Simulation summary

At the Stillinger-Weber (force field) level, Cd₂Zn₅Se₇ (space group R3m, #160) shows an arithmetic mean of the Voigt and Reuss shear moduli of 29.53 GPa, an E_Hill of 76.51 GPa, an elastic stiffness c11 of 113.8 GPa, an elastic stiffness c12 of 45.53 GPa, an elastic stiffness c13 of 37.19 GPa and an elastic stiffness c33 of 97.02 GPa. According to MACE-MPA-0 (machine-learned potential), Y₂Ni₂CGe₂ (space group C2/m, #12) has an arithmetic mean of the Voigt and Reuss shear moduli of 53.28 GPa, an E_Hill of 137.6 GPa, a Poisson's ratio (Voigt–Reuss–Hill average) of 0.291, a v_L (polycrystal) of 5.245 km/s, a transverse sound velocity v_t of the polycrystalline aggregate of 2.847 km/s and an elastic-constant Debye temperature T_D of 372.8 K. At the PET-OMat-S (machine-learned potential) level, Nd2MnReGa2 (space group P-4m2) shows an arithmetic mean of the Voigt and Reuss shear moduli of 21.86 GPa, an E_Hill of 59.34 GPa, an elastic stiffness c11 of 107.8 GPa, an elastic stiffness c12 of 46.68 GPa, an elastic stiffness c13 of 56.87 GPa and an elastic stiffness c33 of 88.56 GPa. According to PET-OMat-S (machine-learned potential), HfFe₄Pd (space group F4̄3m, #216) has an arithmetic mean of the Voigt and Reuss shear moduli of 77.71 GPa, an E_Hill of 194.0 GPa, an elastic stiffness c11 of 222.7 GPa, an elastic stiffness c12 of 81.15 GPa, an elastic stiffness c44 of 82.69 GPa and a Poisson's ratio (Voigt–Reuss–Hill average) of 0.248. According to rev-vdW-DF2, NbAs (space group I4₁md, #109) (lattice parameters set to NbP values) has an arithmetic mean of the Voigt and Reuss shear moduli of 104.5 GPa, an E_Hill of 275.2 GPa, an elastic stiffness c11 of 383.2 GPa, an elastic stiffness c12 of 228.1 GPa, an elastic stiffness c13 of 191.8 GPa and an elastic stiffness c33 of 296.4 GPa. At the PBEsol+D3(BJ) level, MgSnF₆ (space group P312, #149) shows an arithmetic mean of the Voigt and Reuss shear moduli of 33.41 GPa, an E_Hill of 84.47 GPa, an elastic stiffness c11 of 83.96 GPa, an elastic stiffness c12 of 36.51 GPa and an elastic stiffness c13 of 47.73 GPa. According to PET-OMat-S (machine-learned potential), LiCuGa₂Te₄ (space group I4̄2m, #121) has an arithmetic mean of the Voigt and Reuss shear moduli of 18.35 GPa, an E_Hill of 47.26 GPa, an elastic stiffness c11 of 53.03 GPa, an elastic stiffness c12 of 30.38 GPa, an elastic stiffness c13 of 28.34 GPa and an elastic stiffness c33 of 53.96 GPa. At the r2SCAN+D3(BJ) level, SnZnS₂ (space group P3m1, #156) shows an arithmetic mean of the Voigt and Reuss shear moduli of 19.98 GPa, an E_Hill of 49.81 GPa, an elastic stiffness c11 of 89.86 GPa, an elastic stiffness c12 of 35.72 GPa and an elastic stiffness c13 of 9.91 GPa. At the PET-OMat-S (machine-learned potential) level, Y3MnO (space group P4/mbm) shows an arithmetic mean of the Voigt and Reuss shear moduli of 29.14 GPa, an E_Hill of 76.48 GPa, an elastic stiffness c11 of 130.1 GPa, an elastic stiffness c12 of 23.95 GPa, an elastic stiffness c13 of 58.67 GPa and an elastic stiffness c33 of 74.66 GPa. According to PET-OMat-S (machine-learned potential), Ni₂Ag₂Cu₃Al₃ (space group Cm, #8) has an arithmetic mean of the Voigt and Reuss shear moduli of 28.21 GPa, an E_Hill of 78.14 GPa, a Poisson's ratio (Voigt–Reuss–Hill average) of 0.385, a v_L (polycrystal) of 4.616 km/s, a transverse sound velocity v_t of the polycrystalline aggregate of 1.996 km/s and an elastic-constant Debye temperature T_D of 277.4 K. At the WC level, KCl shows an arithmetic mean of the Voigt and Reuss shear moduli of 9.62 GPa, an E_Hill of 24.32 GPa, an elastic stiffness c11 of 40.04 GPa, an elastic stiffness c12 of 5.77 GPa and an elastic stiffness c44 of 6.40 GPa. In experiments on KCl (Fm-3m), the shear modulus is 9.47 GPa (300 K, isotropic average from single-crystal constants), the Young's modulus is 24.1 GPa, the C11 is 40.9 GPa (single crystal, 298 K), the C12 is 6.9 GPa (cubic, single crystal, 298 K, adiabatic) and the C44 is 6.29 GPa (rocksalt). According to r²SCAN, AuInSe₂ (space group R3̄m, #166) has an arithmetic mean of the Voigt and Reuss shear moduli of 9.82 GPa, an E_Hill of 27.82 GPa, an elastic stiffness c11 of 63.31 GPa, an elastic stiffness c12 of 30.32 GPa and an elastic stiffness c13 of 44.36 GPa. At the SevenNet-0 (machine-learned potential) level, CoFe₇ (space group Fm3̄m, #225) shows an arithmetic mean of the Voigt and Reuss shear moduli of 32.89 GPa, an E_Hill of 91.40 GPa, an elastic stiffness c11 of 139.1 GPa, an elastic stiffness c12 of 136.8 GPa, an elastic stiffness c44 of 104.1 GPa and a Poisson's ratio (Voigt–Reuss–Hill average) of 0.389. According to PET-MAD-S 1.6 (machine-learned potential), PtBiSe (space group Pmn21) has an arithmetic mean of the Voigt and Reuss shear moduli of 25.25 GPa, an E_Hill of 69.25 GPa, a Poisson's ratio (Voigt–Reuss–Hill average) of 0.371, a v_L (polycrystal) of 3.329 km/s, a transverse sound velocity v_t of the polycrystalline aggregate of 1.507 km/s and an elastic-constant Debye temperature T_D of 175.3 K. At the MACE-MPA-0 (machine-learned potential) level, CaMgO₄ (space group R3̄, #148) (P1̄ chemical order, 50% hetero-pairs) shows an arithmetic mean of the Voigt and Reuss shear moduli of 44.26 GPa, an E_Hill of 116.6 GPa, a largest normal-mode wavenumber at the simulation cell's Brillouin-zone center of 789.8 cm^-1, a ΔE vs. P21/c order of 24.33 meV atom⁻¹, a Poisson's ratio (Voigt–Reuss–Hill average) of 0.318 and a v_L (polycrystal) of 7.364 km/s. According to PET-MAD-S 1.6 (machine-learned potential), TiVMo2N4 (space group P3m1) has an arithmetic mean of the Voigt and Reuss shear moduli of 180.5 GPa, an E_Hill of 448.6 GPa, an elastic stiffness c11 of 457.0 GPa, an elastic stiffness c12 of 155.9 GPa, an elastic stiffness c13 of 209.9 GPa and an elastic stiffness c33 of 589.0 GPa. At the PET-MAD-S 1.6 (machine-learned potential) level, CsCuGeF₆ (space group P312, #149) shows an arithmetic mean of the Voigt and Reuss shear moduli of 5.29 GPa, an E_Hill of 15.01 GPa, an elastic stiffness c11 of 44.03 GPa, an elastic stiffness c12 of 37.56 GPa, an elastic stiffness c13 of 21.06 GPa and an elastic stiffness c33 of 39.11 GPa. At the r²SCAN level, Sr2AuO2I (space group R-3m) shows an arithmetic mean of the Voigt and Reuss shear moduli of 18.15 GPa, an E_Hill of 48.46 GPa, an elastic stiffness c11 of 81.51 GPa, an elastic stiffness c12 of 40.71 GPa and an elastic stiffness c13 of 28.67 GPa. At the PET-MAD-S 1.6 (machine-learned potential) level, Sr₂HfZrSb₄ (space group P2/m, #10) shows an arithmetic mean of the Voigt and Reuss shear moduli of 31.80 GPa, an E_Hill of 79.48 GPa, a Poisson's ratio (Voigt–Reuss–Hill average) of 0.249, a v_L (polycrystal) of 3.849 km/s, a transverse sound velocity v_t of the polycrystalline aggregate of 2.224 km/s and an elastic-constant Debye temperature T_D of 236.3 K. At the r²SCAN level, chalcopyrite AgInSe2 (space group I-42d) shows an arithmetic mean of the Voigt and Reuss shear moduli of 13.62 GPa, an E_Hill of 37.53 GPa, an elastic stiffness c11 of 62.40 GPa, an elastic stiffness c12 of 45.77 GPa and an elastic stiffness c13 of 45.89 GPa. According to MACE-MPA-0 (machine-learned potential), RhZn₇ (space group Fm3̄m, #225) has an arithmetic mean of the Voigt and Reuss shear moduli of 34.03 GPa, an E_Hill of 91.14 GPa, an elastic stiffness c11 of 124.5 GPa, an elastic stiffness c12 of 79.34 GPa, an elastic stiffness c44 of 44.80 GPa and a Poisson's ratio (Voigt–Reuss–Hill average) of 0.339. According to MACE-MPA-0 (machine-learned potential), BeLi2SiTe4 (space group I-42m) has an arithmetic mean of the Voigt and Reuss shear moduli of 12.60 GPa, an E_Hill of 33.23 GPa, an elastic stiffness c11 of 40.77 GPa, an elastic stiffness c12 of 28.02 GPa, an elastic stiffness c13 of 22.23 GPa and an elastic stiffness c33 of 48.27 GPa. According to PET-OMat-S (machine-learned potential), CuCoSnSe₄ (space group Imma, #74) (lattice parameters set to CuCoSnS₄ values) has an arithmetic mean of the Voigt and Reuss shear moduli of 19.29 GPa, an E_Hill of 55.39 GPa, a Poisson's ratio (Voigt–Reuss–Hill average) of 0.436, a v_L (polycrystal) of 4.827 km/s, a transverse sound velocity v_t of the polycrystalline aggregate of 1.627 km/s and an elastic-constant Debye temperature T_D of 209.7 K. According to PET-OMat-S (machine-learned potential), TaGeAs (space group P4/nmm, #129) has an arithmetic mean of the Voigt and Reuss shear moduli of 81.37 GPa, an E_Hill of 204.8 GPa, an elastic stiffness c11 of 216.5 GPa, an elastic stiffness c12 of 111.4 GPa, an elastic stiffness c13 of 80.60 GPa and an elastic stiffness c33 of 297.7 GPa.